Simulation summary

crystal; symmetry; system; functional; result; lab value
Zr2PbC; P63/mmc; (10-12) surface; r2SCAN; work function 3.30 eV; -
Cs-Bi compound Cs3Bi; Fm-3m; (111) slab; r2SCAN; γ_surf 0.15 J m-2; -
LiPtH3 (lithium platinum hydride); Pm-3m; -; r2SCAN; "volumetric mass density 7.87 g/cm^3; decomposition energy (negative if stable) 17 meV atom⁻¹; E_coh 3.22 eV atom⁻¹; Fermi-level density of states 0.10 per eV per atom"; -
SrPd2Pb2; C2/m; -; r2SCAN; "volumetric mass density 9.25 g/cm^3; decomposition energy (negative if stable) -15 meV atom⁻¹; E_coh 3.68 eV atom⁻¹; Fermi-level density of states 0.40 per eV per atom"; -
V25O32 (vanadium oxide); C2; -; r2SCAN; bulk elastic modulus 178 GPa; -
Li-Pd-Bi compound Li3Pd4Bi; I4/mmm; -; r2SCAN; volume 14.9 Å^3/atom; -
NbGaGe (niobium gallium germanide); Fdd2; -; r2SCAN; "volumetric mass density 8.00 g/cm^3; decomposition energy (negative if stable) 26 meV atom⁻¹; E_coh 4.71 eV atom⁻¹; Fermi-level density of states 0.30 per eV per atom"; -
L10 MnPd; -; -; r2SCAN; "largest local moment 4.13 Bohr magnetons; μ0M 0.00 T; absolute value of the spin polarization at EF 0.00 %; energy advantage of parallel spin alignment over the best alternative arrangement -160 meV per magnetic atom"; MnPd (CuAuI type, P4/mmm): ordered moment = 4.4 μB (for Mn, 298 K, neutron diffraction)